crystal, symmetry, method, remark, E_f [eV/atom]
RuTaNbO6, C2/m, GGA-PBEsol, -, -2.22
Sb2Sr2CdFe2O8, "I4/mmm, No. 139", optB88-vdW, doubtful: it includes the strain energy of another functional's geometry, -1.80